First-principles data

r²SCAN predicts that CaLaPdAu (Amm2) has a density of 7.862 g/cm³, a mean distance to the nearest neighbour of 3.009 Å, a lattice constant a of 4.505 Å, a lattice constant b of 4.014 Å, a lattice constant c of 11.27 Å and a mean distance from the Au site to its 9 nearest neighbours of 3.082 Å.